rhombohedral OsLiO₃ (R3̄)
functional: DFT (r2SCAN)
ΔEf: -1.45 eV per atom

CsCa(OH)3 (R3)
functional: r2SCAN+rVV10
ΔEf: -1.82 eV per atom